Simulation summary

double perovskite LiLa2TaO6, pressure: 12 GPa / MACE-MPA-0 (machine-learned potential) / mean atomic volume 12.0 Å³ per atom
CH2Br2 (C2/c, monoclinic) / LDA / mean atomic volume 16.1 Å³ per atom